DFT results

## In4NP2As [Pm]
PBEsol results
maximum zone-centre vibrational frequency of the computational cell: 484.5 cm-1

## InAlSSe [Pm]
HSE06+D3 results
maximum zone-centre vibrational frequency of the computational cell: 448.2 cm-1

## Ga3AlO6 [R-3]
PBEsol results
maximum zone-centre vibrational frequency of the computational cell: 741.9 cm-1

## H₆O₂ICl [R3m]
HSE06+D3 results
maximum zone-centre vibrational frequency of the computational cell: 3096 cm-1
mixing enthalpy with respect to R3m H₃OI and R3m H₃OCl: 7.599 meV per atom

## LiCuGa₂Se₂S₂ [C2]
HSE06 results
maximum zone-centre vibrational frequency of the computational cell: 409.8 cm-1
mixing enthalpy with respect to I4̄2m LiCuGa₂Se₄ and I4̄2m LiCuGa₂S₄: 3.161 meV per atom

## CaMg₃Te₄ [P4̄3m]
r2SCAN results
maximum zone-centre vibrational frequency of the computational cell: 265.1 cm-1
mixing enthalpy with respect to F4̄3m MgTe and F4̄3m CaTe: 26.32 meV per atom

## RbP3 [I4/mcm]
PBEsol results
maximum zone-centre vibrational frequency of the computational cell: 783.9 cm-1

## Sn₂Si₃Ge₃ [Cm]
r2SCAN results
maximum zone-centre vibrational frequency of the computational cell: 380.8 cm-1
mixing enthalpy with respect to Imm2 SnSi₃ and Imm2 SnGe₃: 10.05 meV per atom

## B₃PN₂ [Cmcm]
r²SCAN+rVV10 results
maximum zone-centre vibrational frequency of the computational cell: 1221 cm-1

## SnPb₄SeTe₄ [C2/m]
r2SCAN results
maximum zone-centre vibrational frequency of the computational cell: 114.9 cm-1
mixing enthalpy with respect to C2/m Pb₅SeTe₄ and C2/m Sn₅SeTe₄: -0.821 meV per atom

## Na₂Pt₂P₂SO₇ [Cm]
r2SCAN results
maximum zone-centre vibrational frequency of the computational cell: 1064 cm-1

## MnFeSi₈ [Cmmm]
HSE06 results
remark: doubtful
maximum zone-centre vibrational frequency of the computational cell: 467.5 cm-1

## FrCs₄HBr₄ [I4/m]
r2SCAN results
maximum zone-centre vibrational frequency of the computational cell: 395.4 cm-1

## In₃GaP₄ [Amm2]
r2SCAN results
maximum zone-centre vibrational frequency of the computational cell: 360.7 cm-1
mixing enthalpy with respect to P42/mnm GaP and P42/mnm InP: 22.10 meV per atom

## Pt₄Al₃GaGe₄ [P4̄3m]
r2SCAN results
maximum zone-centre vibrational frequency of the computational cell: 270.1 cm-1
mixing enthalpy with respect to F4̄3m PtGaGe and F4̄3m PtAlGe: -0.966 meV per atom

## CsBaCl3 [P4/mbm]
BEEF-vdW results
maximum zone-centre vibrational frequency of the computational cell: 210.6 cm-1

## Ba₃RaF₈ [Pm3̄m]
HSE06 results
maximum zone-centre vibrational frequency of the computational cell: 316.6 cm-1
mixing enthalpy with respect to Fm3̄m RaF₂ and Fm3̄m BaF₂: 2.451 meV per atom

## La₄Pt₄IBr₃ [Cm]
r²SCAN+D3(BJ) results
maximum zone-centre vibrational frequency of the computational cell: 175.8 cm-1
mixing enthalpy with respect to P3̄m1 LaPtI and P3̄m1 LaPtBr: 1.681 meV per atom

## BeZnTe₂ [P4̄m2]
PBEsol results
maximum zone-centre vibrational frequency of the computational cell: 473.6 cm-1
mixing enthalpy with respect to F4̄3m ZnTe and F4̄3m BeTe: 17.77 meV per atom

## BaSr₂Y₄O₉ [R3]
r2SCAN results
maximum zone-centre vibrational frequency of the computational cell: 640.5 cm-1
mixing enthalpy with respect to R3 Sr₃Y₄O₉ and R3 Ba₃Y₄O₉: 2.197 meV per atom

## SnGe₃O₄ [P1]
rVV10 results
maximum zone-centre vibrational frequency of the computational cell: 532.8 cm-1
mixing enthalpy with respect to Pca21 GeO and Pca21 SnO: -6.916 meV per atom

## Ag₄SeS₃ [Pm]
PET-OMat-S (machine-learned potential) results
maximum zone-centre vibrational frequency of the computational cell: 290.5 cm-1

## Al₂TeSeAt₂ [P1̄]
r²SCAN+D3(BJ) results
maximum zone-centre vibrational frequency of the computational cell: 401.7 cm-1
mixing enthalpy with respect to C2/m AlSeAt and C2/m AlTeAt: 3.457 meV per atom

## CdGa₂O₄ [Imma]
HSE06 results
maximum zone-centre vibrational frequency of the computational cell: 697.0 cm-1